Calculated properties

## orthorhombic Mg7PbSe6Te2 [Amm2, orthorhombic], -1.2% uniaxial strain along [001]
DFT-PBEsol results
me*: 0.53 m_0

## orthorhombic AlB3N4 [Pmm2, orthorhombic]
vdW-DF2 results
me*: 1.34 m_0